{"compound": "CsRbCu2BrCl3", "space_group": "Cm", "method": "r²SCAN", "remark": "doubtful", "hole effective mass (harmonic mean over directions) [m₀]": 4.293}